First-principles data

ordered Si0.5Ge0.5 (#1), neutral H interstitial defect, supercell of 32 atoms, under silicon-rich conditions by PET-OMAD-S (machine-learned potential) -> formation energy 1.13 eV
ordered Sn0.2Si0.8C (#160), neutral C vacancy (site 4 of 5), 30-atom cell, chemical potentials of the pure elements by PET-OMat-S (machine-learned potential) -> formation energy 3.76 eV
W2CoIr3 (R-3m) by PET-OMat-S (machine-learned potential) (remark: not the ground state) -> elastic Debye temperature 397.2 K
AlN2Y (#166), (11-20)-oriented surface, 6.4-Å-thick slab by LDA (remark: doubtful: it includes the strain energy of another functional's geometry) -> surface energy 1.91 J/m²
NaCl-type BrNa, (001)-oriented surface, 14.8-Å-thick slab by PBE+D3 -> ionization potential 6.35 eV
LaYTe6 (Amm2), sheet, 2 layers by PBE+D3(BJ) -> density of states within about 0.2 eV of the Fermi level 0.234 states/eV per atom
zinc-blende GaN (#216), (110)-oriented surface, 14.6-Å-thick slab by WC -> electron affinity 4.10 eV [experimental value: GaN (P63mc): electron affinity = 4 eV]
rock-salt BaO (#225), (110)-oriented surface, 6.0-Å-thick slab by PBE+D4 -> electron affinity 1.62 eV [experimental value: BaO (Fm-3m): electron affinity = 1 eV (single crystal, approximate value, optical)]
Mo2W (#69), (001)-oriented surface, 13.5-Å-thick slab by LDA (VWN) (remark: doubtful: it includes the strain energy of another functional's geometry) -> surface energy 3.28 J/m²
Ca2ClN (#166), (11-20)-oriented surface, 5.4-Å-thick slab by PET-MAD-S 1.6 (machine-learned potential) -> surface energy 1.12 J/m²
AlTi (#164), (10-10)-oriented surface, 5.1-Å-thick slab by PBE -> density of states within about 0.2 eV of the Fermi level 1.270 states/eV per atom
CaPbS2 (#166) by HSE06@PBE -> calculated band gap 2.35 eV